First-principles data

Crystal & Space group & Theory & Remark & Result \\
\hline
Sr3CaAu & No. 221 & vdW-DF-cx & - & ν_VRH 0.312; polycrystalline longitudinal sound velocity 3.311 km s⁻¹; transverse sound velocity vt of the polycrystalline aggregate 1.730 km s⁻¹; Debye temperature from elastic constants 164.6 K \\
K2HfTaO6 & No. 225 & hybrid DFT (HSE06) & - & ν_VRH 0.255; polycrystalline longitudinal sound velocity 6.905 km s⁻¹; transverse sound velocity vt of the polycrystalline aggregate 3.963 km s⁻¹; Debye temperature from elastic constants 550.5 K \\
Sr2YAuO6 & No. 225 & DFT (PBEsol) & - & ν_VRH 0.314; polycrystalline longitudinal sound velocity 5.854 km s⁻¹; transverse sound velocity vt of the polycrystalline aggregate 3.050 km s⁻¹; Debye temperature from elastic constants 423.0 K \\
Ta2AuAl & Cmm2 & DFT (PBEsol) & - & ν_VRH 0.392; polycrystalline longitudinal sound velocity 4.056 km s⁻¹; transverse sound velocity vt of the polycrystalline aggregate 1.708 km s⁻¹; Debye temperature from elastic constants 224.7 K \\
Cs3SeO4F & No. 215 & PBEsol+D4 & - & ν_VRH 0.316; polycrystalline longitudinal sound velocity 3.083 km s⁻¹; transverse sound velocity vt of the polycrystalline aggregate 1.599 km s⁻¹; Debye temperature from elastic constants 185.7 K \\
W3Ru & No. 223 & DFT (r2SCAN) & - & ν_VRH 0.310; polycrystalline longitudinal sound velocity 5.401 km s⁻¹; transverse sound velocity vt of the polycrystalline aggregate 2.836 km s⁻¹; Debye temperature from elastic constants 378.6 K \\
MgHfCu4 & No. 216 & hybrid DFT (HSE06) & - & ν_VRH 0.285; polycrystalline longitudinal sound velocity 4.724 km s⁻¹; transverse sound velocity vt of the polycrystalline aggregate 2.591 km s⁻¹; Debye temperature from elastic constants 352.2 K \\
antiperovskite La3InO & No. 221 & DFT (r2SCAN) & - & ν_VRH 0.260; polycrystalline longitudinal sound velocity 4.230 km s⁻¹; transverse sound velocity vt of the polycrystalline aggregate 2.409 km s⁻¹; Debye temperature from elastic constants 268.2 K \\
NaSrIrH6 & No. 216 & DFT-LDA & - & ν_VRH 0.255; polycrystalline longitudinal sound velocity 4.011 km s⁻¹; transverse sound velocity vt of the polycrystalline aggregate 2.300 km s⁻¹; Debye temperature from elastic constants 343.4 K \\
LuZr3N4 & No. 221 & DFT (r2SCAN) & - & ν_VRH 0.219; polycrystalline longitudinal sound velocity 7.446 km s⁻¹; transverse sound velocity vt of the polycrystalline aggregate 4.467 km s⁻¹; Debye temperature from elastic constants 637.1 K \\
Ta2WRu & No. 225 & DFT (PBEsol) & - & ν_VRH 0.297; polycrystalline longitudinal sound velocity 5.145 km s⁻¹; transverse sound velocity vt of the polycrystalline aggregate 2.764 km s⁻¹; Debye temperature from elastic constants 364.8 K \\
caesium hexafluoroplatinate(IV) & No. 225 & DFT (PBEsol) & - & ν_VRH 0.311; polycrystalline longitudinal sound velocity 2.255 km s⁻¹; transverse sound velocity vt of the polycrystalline aggregate 1.181 km s⁻¹; Debye temperature from elastic constants 144.8 K \\
Ta3PtN & No. 221 & DFT (PBEsol) & - & ν_VRH 0.336; polycrystalline longitudinal sound velocity 4.937 km s⁻¹; transverse sound velocity vt of the polycrystalline aggregate 2.455 km s⁻¹; Debye temperature from elastic constants 335.8 K \\
TaCu3 & No. 225 & DFT (PBEsol) & - & ν_VRH 0.378 \\
indium trifluoride & No. 167 & DFT (PBEsol) & doubtful & ν_VRH 0.059 \\
Hf4CB3 & No. 221 & hybrid DFT (HSE06) & - & ν_VRH 0.237; polycrystalline longitudinal sound velocity 5.520 km s⁻¹; transverse sound velocity vt of the polycrystalline aggregate 3.239 km s⁻¹; Debye temperature from elastic constants 447.5 K \\